Formula, Space group, Case, Functional, Mean nearest-neighbor separation [Å], Separation of the film's two opposite outermost atomic planes [Å], Shortest interatomic distance d_min [Å]
L10 NiPt(110), -, 3.8 Å film, PBEsol, 2.516, 1.849, 2.516
MgZnO2, Cmmm, "(100) surface, 3.9 Å film", PBEsol, 1.913, 2.709, 1.901
zinc-blende BP(110), No. 216, 8.0 Å film, PBE, 1.929, 6.718, 1.898
In3AlAs4(010), No. 8, 8.4 Å film, LDA, 2.511, 7.015, 2.420
NbMo2(010), No. 69, 6.8 Å film, PBEsol, 2.700, 4.601, 2.667
CsCl-type PtAl(110), -, 17.3 Å film, PBEsol, 2.603, 15.24, 2.520
epsilon-Au3In(100), -, 7.1 Å film, PBEsol, 2.906, 5.043, 2.871
χ-WCo3(0001), -, 6.1 Å film, PBE, 2.480, 4.049, 2.462
B20 RuSi(001), -, 4.7 Å film, PBEsol, 2.381, 3.010, 2.377
ZrTiGeSi3(100), No. 5, 6.5 Å film, PBEsol, 2.579, 4.464, 2.506
Ba2LaNbO6, C2/m, "(010) surface, 9.1 Å film", PBEsol, 2.148, 8.504, 1.850
Ti2SiGe, C2/m, "(010) surface, 5.5 Å film", PBE, 2.636, 3.942, 2.559
TiNiGa(10-10), No. 189, 5.8 Å film, PBEsol, 2.454, 4.290, 2.396
Si2SnGe(110), No. 123, 10.9 Å film, PBE, 2.640, 9.956, 2.497
RbFe2As2(101), No. 139, 7.2 Å film, PBEsol, 2.520, 6.126, 2.267
InGaTe2(11-20), No. 166, 6.4 Å film, PBE, 2.847, 5.445, 2.592